Simulation summary

When gaseous Rh(Me-amd)(CO)2 (10 Pa in 100 Pa of N2, Me-amd: N,N'-dimethylacetamidinate) is calculated with unimolecular rate theory on CCSD(T)//PBE0-D3(BJ) (remark: the same calculation in ωB97M-V missed its lab check on main-group rates), the log10 of an upper bound on the total one-step unimolecular decomposition rate in s⁻¹ (300 °C) is -1.1 and the log10 of an upper bound on the total one-step unimolecular decomposition rate in s⁻¹ (400 °C) is 1.8.